Computed values

| compound | system | method | remark | result |
|---|---|---|---|---|
| N,N'-dimethylacetamidine adsorbed on α-cristobalite SiO2(101) with 4.9 single silanols per nm² | molecular adsorption, coverage 0.61 nm⁻² | RPBE-D3//r2SCAN+rVV10 | the same calculation in r2SCAN+rVV10 missed its lab check; at best metastable, as a reacted form is lower in r2SCAN+rVV10 | adsorption energy E_ads (negative = exothermic) -1.15 eV |
| SiHF₃ on the Si-terminated PtSi(011) surface (axes b < a < c) | - | rev-vdW-DF2 | this method missed its lab check | E_ads (negative if bound) -0.22 eV; formation energy (gas-phase references: HF, SiH₄, H₂) -4.13 eV |
| SiMe3(OH) adsorbed on bare anatase TiO2(101) | molecular adsorption, coverage 0.86 nm⁻² | r2SCAN+rVV10 | not checked against measurements | adsorption energy E_ads (negative = exothermic) -1.34 eV |
| SiH(NMe2)3 adsorbed on hydroxylated monoclinic HfO2(-111), with 2.3 terminal OH and 2.3 bridging OH per nm² | molecular adsorption, coverage 0.76 nm⁻² | rev-vdW-DF2//r2SCAN+rVV10 | not checked against measurements | adsorption energy E_ads (negative = exothermic) -1.04 eV |